Computed values

Formula; Symmetry; Method; Hole mass mh at 13 degrees from [011] [m_0]; Hole mass mh at 6 degrees from [11−1] [m_0]; m* of holes at 21° from the normal to (100) [m_0]
triclinic Bi1 Cr1 Ni1 O5; P-1, No. 2; r2SCAN+U; 2.3; 3.5; 11